PBE run on orthorhombic TmPtSi [Pnma] (remark: 4f moments left out) finished: net magnetic moment = 0.00 μB per atom
r2SCAN+U run on tetragonal Rb2CuNiF6 [P4/mbm] finished: formation energy = -2.51 eV per atom